First-principles data

When a Cl atom (bonded to Cl, and to Zr of the surface; accepting an H bond from O) of intact adsorbed Cl2 on hydroxyl-covered monoclinic ZrO2(-111) with a bridging OH density of 4.5 × 10¹⁴ cm⁻² (adsorbed at a surface density of 0.75 × 10¹⁴ per cm²) is calculated with r2SCAN+rVV10 (remark: at best metastable, as a reacted form is lower; a bond of the surface opens), the interatomic distance between bonded Cl atoms is 2.34 angstrom, the distance from adsorbate Cl to the bonded surface Zr atom is 2.90 angstrom, the H···acceptor distance of the hydrogen bond accepted from O is 2.39 angstrom and the Δz above the uppermost heavy atom of the adsorbate-free surface is 1.1 angstrom.